* manganese bromide (MnBr2), two-dimensional crystal, +1% equibiaxial in-plane strain: DFT (PBE) total magnetic moment per atom 1.67 μB per atom
* Co4AlSi (P-6m2): LDA (VWN) total magnetic moment per atom 0.00 μB per atom
* tetragonal Sr2NiTeO6 (I4/m): DFT (PBE) (remark: not the ground state) total magnetic moment per atom 0.20 μB per atom
* hexagonal intermetallic GdCuAl (P63/mmc): DFT (PBEsol) total magnetic moment per atom 2.44 μB per atom [lab value: GdCuAl (Fe2P type, P-62m): saturation moment per atom = 2.33 μB (printed per rare-earth atom)]
* rhombohedral ruthenium manganese sulfide (RuMn3S8) (R-3): DFT (PBEsol) total magnetic moment per atom 0.25 μB per atom
* monoclinic silver iron vanadium oxide (Ag3Fe2VO6) (C2/m): r2SCAN meta-GGA total magnetic moment per atom 0.00 μB per atom
* orthorhombic intermetallic Ag3CuCo2Sn2 (Amm2): DFT (PBEsol) total magnetic moment per atom 0.30 μB per atom
* orthorhombic strontium niobium ruthenium oxide (Sr3NbRu2O9) (Cmmm): DFT (PBE) total magnetic moment per atom 0.19 μB per atom